Calculated properties

Formula, Space group, System, Theory, Remark, Ballistic conductance [G₀], Ballistic conductance per cross-sectional area [×10¹⁵ S/m²], Ratio to the bulk's ballistic conductance per area, Ratio to the bulk's conductivity (at the same constant relaxation time)
Al3Sc, "Pm-3m, no. 221", "freestanding 2.16-nm-diameter nanowire oriented along the [100] direction, 88 atoms per unit cell, composition Al66Sc22, T = 300 K, transport along the wire axis", r2SCAN, not checked against measurements; the k-mesh may miscount a channel, 17.0, 0.360, 0.619, 0.354